First-principles data

crystal; symmetry; case; method; result
C7 Ge5; Cm, monoclinic; P = 6 GPa; DFT (PBEsol); average volume per atom 12 Å^3/atom
Ag4CuAl5; P-6m2; -2.25% uniaxial strain along [0001]; DFT (PBEsol); "average DOS within approximately ±0.2 eV of the Fermi level 0.271 states/eV per atom; axial stress under uniaxial loading (tensile positive) -3.835 GPa"
InAlN2; Pna21; +1% uniaxial strain along [010]; r2SCAN meta-GGA; electron effective mass m* 0.22 m0
B2 C2 Mg1; P-3m1, trigonal; -; HSE06@PBE; theoretical energy band gap 2.8 eV